First-principles data

AgScS2 in R3m / r2SCANh / formation energy -1.48 eV per atom
hexagonal TaRu2Ba3O9 in No. 194 / r2SCAN+DMFT at 600 K with no U on the anions, paramagnetic, from the conductivity under 0.5 eV / plasma energy of the conductivity under 0.5 eV by DMFT 1.53 eV
wurtz-stannite HgCu2SiS4 / r2SCAN+rVV10 / lattice thermal conductivity in its best direction at 300 K by the Boltzmann equation in r2SCAN 1.76 W/(m K)
hexagonal Zn3Rh2Ba in No. 191 / DFT (r2SCAN) / shear modulus 36 GPa / Young's modulus 95 GPa
chalcopyrite cadmium germanium diphosphide / PBEsol, with HSE06's band energies / acoustic phonons' share of the holes' resistance, to the nearest 5% 10 % / momentum relaxation time of holes 120 fs / hole mobility along c, where the crystal is tetragonal, trigonal or hexagonal 860 cm²/(V s) / hole mobility from full matrix elements, along the best axis 860 cm²/(V s) / size of the Seebeck coefficient with 10¹⁸ holes per cm³, by that model 320 μV/K / holes' density-of-states mass on HSE06's bands 0.35 mₑ
In2SbTe in P4/mmm / DFT (r2SCAN) / formation energy -0.25 eV per atom
tetragonal CdCaGe2As4 in No. 82 / DFT (r2SCAN) / density 4.69 g/cm³ / energy above competing phases 123 meV/atom / cohesive energy 3.12 eV/atom
hexagonal trilithium arsenide (Li3As) in No. 194 / Boltzmann equation in r2SCAN+U+rVV10 / share of the lattice thermal conductivity that is tunnelling between modes at 300 K by the Boltzmann equation in r2SCAN+U 10.14 % / lattice thermal conductivity in its worst direction at 300 K by the Boltzmann equation in r2SCAN+U 3.38 W/(m K) / ratio of the best direction's lattice thermal conductivity to the worst's at 300 K by the Boltzmann equation in r2SCAN+U 1.04 / mean width of the phonons, as a share of their frequency, at 300 K by the Boltzmann equation in r2SCAN+U 6.21 % / mean lattice thermal conductivity in r2SCAN+U with dispersion forces at 300 K 3.48 W/(m K)
La2BC in C2/m / Meep, on r2SCAN / contrast of the mask's dense lines 95.6 % / mask's difference in best focus between two pitches 9.0 nm
tetragonal MgSb2 in No. 98 / strained cells' levels (r2SCAN, without spin-orbit coupling) / electrons' deformation potential 2.0 eV
tetragonal GaNaTe2 in No. 140 / r2SCAN+rVV10 / volume 28.4 Å³ per atom
Ti8C2N3 in C2/m / DFT (r2SCAN) / bulk modulus 192 GPa